Task: estimate the PET-MAD-S 1.6 (machine-learned potential) result for Zn₄Te₃Se in #215.
Answer: bulk modulus K 49 GPa